Simulation summary

- Si: silicon with 1 B and 2 P added, and 2 Si removed, in charge state +1, structure eda850: PBEsol energy difference ΔE with respect to the starting configuration -0.05 eV